{"formula": "Sc3Te2Se2", "sg": "C2/m", "case": "(001) face, d_slab = 13.6 Å", "xc": "r2SCAN", "surface energy γ [J/m2]": 0.34}
{"formula": "MgZr2N3", "sg": "Pnma", "case": "Zn(Mg) center, 1/8 substitution", "xc": "r2SCAN", "a-axis length [Å]": 6.401, "unit-cell parameter b [Å]": 4.529, "lattice constant c [Å]": 9.582, "average of the 6 shortest interatomic distances from the doping site [Å]": 2.292, "change in cell volume per atom [%]": 0.019}
{"formula": "Mg4CuZn", "sg": "I422", "case": "(100) face, d_slab = 13.1 Å", "xc": "HSE12s", "calculated electronic band gap [eV]": 0.00}
{"formula": "BaZnO2", "sg": "Pnma", "xc": "r2SCAN", "calculated max. energy gap near EF [eV]": 2.892, "calculated E_gap (HOMO-LUMO) [eV]": 2.892}
{"formula": "Ba2SrCaO4", "sg": "P4/mmm", "xc": "r2SCAN", "electron effective mass [m0]": 0.53}
{"formula": "alpha′-Ag3In", "sg": "Pm-3m", "case": "Gd substituting for Ag, 1 in 24", "xc": "PBEsol", "D(E) averaged from about 0.4 eV below to about 0.4 eV above EF [states/eV per atom]": 0.364, "spin polarization near the Fermi level [%]": -12.04, "total spin moment ms of the cell [Bohr magnetons]": 7.227, "maximum spin magnetic moment on a single atom [Bohr magnetons]": 7.035}
{"formula": "BaMgLaBiO5", "sg": "Imm2", "xc": "PBEsol", "enthalpy of formation [eV atom⁻¹]": -2.54}
{"formula": "La2OSe2", "sg": "Cmc21", "case": "(100) face, d_slab = 6.2 Å", "xc": "LDA", "ionization potential [eV]": 4.48}
{"formula": "Pb2CdSe2Te", "sg": "P-3m1", "xc": "HSE12", "calculated max. energy gap near EF [eV]": 1.135, "calculated E_gap (HOMO-LUMO) [eV]": 1.135}
{"formula": "Sr2SbBr", "sg": "I41/amd", "xc": "OFR2", "remark": "doubtful", "electron effective mass [m0]": 0.42}
{"formula": "Ti2V5W5", "sg": "P3m1", "case": "Ta(V) center (next to 2 Ti, 3 V and 9 W), 1/15 substitution", "xc": "WC", "remark": "doubtful: it includes the strain energy of another functional's geometry", "substitutional energy [eV]": 0.11}
{"formula": "CdZn2Te3", "sg": "Imm2", "case": "(010) face, d_slab = 6.6 Å", "xc": "HSE06", "mean nearest-neighbour distance [Å]": 2.649, "distance between the top and bottom atomic planes of the slab [Å]": 4.939, "minimum atomic pair distance r_min [Å]": 2.609}
{"formula": "Ca2ScPd3", "case": "(101) thin film, ≈10-Å-thick layer with the outermost Ca substituted by Li, indices in the ordered crystal's lattice basis", "xc": "r2SCAN", "vacuum work function [eV]": 3.59}
{"formula": "K2Na2HgAs2", "sg": "R-3m", "case": "(0001) face, d_slab = 9.4 Å", "xc": "r2SCAN", "electron affinity (EA) [eV]": 1.02}
{"formula": "In3Ga2AlAs6", "sg": "C2", "case": "Cd(In) center (site 1 of 2), 16.7% Cd-doped", "xc": "r2SCAN", "a-axis length [Å]": 13.26, "unit-cell parameter b [Å]": 5.855, "lattice constant c [Å]": 8.321, "average of the 4 shortest interatomic distances from the doping site [Å]": 2.611, "change in cell volume per atom [%]": -0.298}
{"formula": "LaTiPt2Zn", "sg": "I-4m2", "case": "(100) face, d_slab = 8.1 Å", "xc": "PBEsol", "D(E) averaged from about 0.2 eV below to about 0.2 eV above EF [states/eV per atom]": 1.111}